HSE06 ΔSCF on r2SCAN geometries predicts that Cd substituting for Ge in rutile GeO2 (space group P42/mnm) (charge -2, atom: O with 2 Ge at 1.79 to 1.80 Å and 1 Cd at 2.14 Å, 2.1 Å from the defect) (remark: such values missed their lab check) has an O 1s core-level shift relative to the perfect crystal of -1.70 eV.

r2SCAN ΔSCF on r2SCAN+rVV10 geometries gives an O atom (in C5MoO5; bonded to C, and to Co of the surface; one of 2 alike) of the adsorbed product of the step Mo(CO)6 → Mo(CO)5* + CO* on adsorbate-free Co(0001) (surface coverage 1.19 nm⁻²) (remark: not checked against measurements; the product may have lower forms) a core-level shift (CLS) of O 1s, after addition of the surface's pre-adsorption work function, with respect to O bound to C in the free hexacarbonylmolybdenum(0) molecule of -3.83 eV, an initial-state part of the O 1s shift (relative to O bonded to C in gaseous hexacarbonylmolybdenum, after adding the adsorbate-free surface's work function) of -0.76 eV and a final-state (screening) part of the O 1s shift (relative to O bonded to C in gaseous hexacarbonylmolybdenum, after adding the adsorbate-free surface's work function) of -3.07 eV.

LAK ΔSCF on r2SCAN geometries predicts that an O atom (neighbours Ga at 1.85 Å (which has 4 O), Ga at 1.89 Å (4 O), Ga at 1.98 Å (3 O); 3.07 Å from the defect) at an O vacancy (charge 0; the missing O was bonded to 1 Ga and 3 Zn; nearest metals Zn at 1.6 Å, Ga at 1.6 Å, Zn at 1.8 Å, Ga at 3.0 Å and Zn at 3.0 Å) in amorphous Ga-Zn-O with Ga:Zn = 1:1 (remark: not checked against measurements; a learned potential made the glass) has an O 1s core-level binding energy shift relative to the O average in the defect-free film of 0.37 eV.

HSE06 ΔSCF on r2SCAN+rVV10 geometries gives an O atom (in C4H11O3P; bonded to P, and to Si of the surface) of reacted BuPO3H2 (bonded to the surface, from which Cl came loose) on dimerized Si(100) (2×1) with a monolayer of Cl, one on each dimer atom (surface coverage 0.42 nm⁻²) (remark: not checked against measurements; other products may be lower) a core-level O 1s binding-energy shift (relative to O bonded to P in gaseous BuPO3H2) of 1.84 eV.